First-principles data

r2SCAN+rVV10 run on dehydrated amorphous SiO2 with 1.4 free OH groups per nm² and strained, exposed Si atoms, HfCl4 adsorbed on a full inhibitor layer of aniline (bound by aniline → C6H6N* + H*; 1.4 per nm²), less one molecule per cell,, 1.45 nm² supercell (remark: not checked against measurements; one patch of a glass that a learned potential made; the slab has a lower form) finished: energy change on adsorption of the intact molecule (negative if bound) = -1.45 eV
r2SCAN+rVV10 run on pristine C54-TiSi2(001), MoO2Cl2 adsorbed on a full inhibitor layer of 3-hexyne (bound by hexyne → C6H9* + H*; 2.6 per nm²), less one molecule per cell,, 1.57 nm² supercell (remark: not checked against measurements; the slab has a lower form) finished: energy change on adsorption of the intact molecule (negative if bound) = -4.72 eV
r2SCAN+rVV10 run on amorphous Al2O3 with 7.2 OH per nm², MoCl5 adsorbed on a full inhibitor layer of 1,2,4-triazole (bound by triazole + OH* → C2H2N3* + H2O; 2.7 per nm²), less one molecule per cell,, 1.11 nm² cell (remark: not checked against measurements; includes a rearrangement of the surface; one patch of a glass that a learned potential made; the slab has a lower form) finished: energy change on adsorption of the intact molecule (negative if bound) = -1.75 eV
r2SCAN+rVV10 run on a-Si3N4 with 4.3 NH2/nm² and 4.3 NH/nm², methoxo(methyl)bis(methylcyclopentadienyl)hafnium adsorbed on a full inhibitor layer of acetylacetone (enol) (bound by Hacac + NH2* → C5H7O2* + NH3; 3.4 per nm²), 1.16 nm² supercell (remark: not checked against measurements; one patch of a glass that a learned potential made; the slab has a lower form) finished: energy change on adsorption of the intact molecule (negative if bound) = -0.81 eV
optB88-vdW//r2SCAN+rVV10 run on a-WO3 surface (4.1 OH nm⁻²) representing the native oxide of tungsten, MoOF4 adsorbed, 1.46 nm² supercell (remark: not checked against measurements; one patch of a glass that a learned potential made) finished: energy change on adsorption of the intact molecule (negative if bound) = -0.99 eV
HSE06-D3(BJ)//r2SCAN+rVV10 run on a-HfO2 (6.7 OH/nm²), bis(ethylcyclopentadienyl)ruthenium adsorbed on a full inhibitor layer of acetic acid (bound by AcOH + OH* → C2H3O2* + H2O; 6.7 per nm²), 1.19 nm² supercell (remark: not checked against measurements; one patch of a glass that a learned potential made) finished: energy change on adsorption of the intact molecule (negative if bound) = -0.77 eV
rev-vdW-DF2//r2SCAN+rVV10 run on clean Mo(110), MoO2Cl2 adsorbed on a full inhibitor layer of ethanol (bound by EtOH → C2H5O* + ½ H2; 5.9 per nm²), 1.54 nm² supercell (remark: not checked against measurements; it binds more strongly between the inhibitors; the adsorbed precursor is ionized, so this holds only at about one per cell) finished: energy change on adsorption of the intact molecule (negative if bound) = -1.04 eV
rev-vdW-DF2//r2SCAN+rVV10 run on bare Ru(0001), trihydrido(trimethylamine)aluminium adsorbed, 1.01 nm² cell (remark: this method missed its lab check on desorption) finished: energy change on adsorption of the intact molecule (negative if bound) = -4.09 eV